Simulation summary

Task: estimate the LDA on rescaled PBEsol geometries result for the close-packed A-step edge (square microfacet) on the (111) face of Ni [Fm3̄m, no. 225] (obtained from the unreconstructed stepped (557) surface with single-layer steps and 12.0 Å terraces) (remark: the same calculation in r2SCAN+rVV10 missed its lab check).
Answer: step energy per repeat unit along the edge 467 meV and step energy per unit length 192.7 meV/Å

Task: estimate the DFT (PBEsol) result for the [11̄0]-oriented step edge on the (110) face of Ir [Fm3̄m, no. 225] (obtained from the unreconstructed stepped (7 7 1̄) surface with single-layer steps and 13.4 Å terraces) (remark: the same calculation in r2SCAN+rVV10 missed its lab check; not converged with the slab's thickness or the k-mesh; the unreconstructed terrace may be unstable against steps).
Answer: step energy per repeat unit along the edge -123 meV and step energy per unit length -45.4 meV/Å

Task: estimate the r²SCAN+rVV10 on rescaled PBEsol geometries result for the step along [0-11] (that of faces tilted towards (100)) on the (211) surface of W [Im-3m] (unreconstructed, one layer high, from the vicinal (12 5 5) surface with terraces 15.5 Å wide) (remark: this method missed its lab check; run without spin, though a magnetic state lies lower; depends on the convention for the terraces' area, here their perpendicular projection).
Answer: step energy per repeat unit along the edge 739 meV and step energy per unit length 164.9 meV/Å

Task: estimate the DFT (PBEsol) result for the [11̄2]-oriented step edge on the (110) face of Rh [Fm3̄m, no. 225] (obtained from the unreconstructed stepped (7 5 1̄) surface with single-layer steps and 6.5 Å terraces) (remark: the same calculation in r2SCAN+rVV10 missed its lab check).
Answer: step energy per repeat unit along the edge 293 meV and step energy per unit length 63.4 meV/Å